r²SCAN+rVV10 predicts that monoclinic Mg2S3Zn (space group C2/m) has a ΔHf of -1.35 eV/atom.

PBE predicts that orthorhombic Ge4Pd4Tb3 (space group Immm) has an incompressibility of 112 GPa.

r²SCAN gives triclinic Li6O17Tc4 (space group P1) (without spin polarization) a ΔHf of -1.79 eV/atom.

r²SCAN gives Cs2LuRe(CN)6 (space group Fm-3m) (no spin) a mass density of 3.96 g/cm3 and a cohesive energy of 6.02 eV/atom.

r²SCAN gives rhombohedral La2Ni6Zn11 (space group R32) a net magnetic moment μ of 0.00 μB/atom.

r²SCAN gives Mn2MoGe (space group I4/mmm) a net magnetic moment μ of 0.00 μB/atom.

r²SCAN predicts that TiNiSi-type LaPtSn has a shear modulus μ of 37 GPa and a tensile modulus of 99 GPa.

PBE gives orthorhombic B2Hf3Ni (space group Amm2) a calculated band gap Eg of 0.00 eV.

r²SCAN predicts that cubic FeRh2Sc (space group Fm-3m) has a mean atomic volume of 14.8 Å3/atom.

r²SCAN gives hexagonal Be3TcW2 (space group P63/mmc) an incompressibility of 237 GPa.

PBE predicts that Co3NiN (space group Pm-3m) has a ΔHf of 0.06 eV/atom.

r²SCAN gives hexagonal GaPtTi (space group P63/mmc) a largest site-resolved magnetic moment of 0.42 μB, a saturation magnetization of 0.00 T, a magnitude of the spin polarisation P at the Fermi energy of 0.0 % and an energy by which FM order is favored over the best competing order of -5 meV per magnetic atom.